Computed values

Task: estimate the harmonic transition-state theory on RPBE//rev-vdW-DF2 result for the reaction Mo(N(CH3)2)4* → Mo(N(CH3)2)3* + N(CH3)2* on Mo(110) precovered with 3.4 N(CH3)2 per nm² (1.75 nm² cell) (remark: may be too fast, as any rise to the separated fragments isn't counted).
Answer: log10 of the reaction probability per collision from the gas (300 °C, if the layer doesn't block it) -49.8